Simulation summary

* rutile SnO2 in P42/mnm, interstitial Fe, charge +2, 4 unpaired electrons: DFT (r2SCAN) on-site IFC of Fe (softest axis) 6.5 eV/Å², intermediate principal value of the onsite force-constant tensor Φii of the iron atom 11.3 eV/Å², on-site force constant of Fe along the stiffest direction 30.2 eV/Å²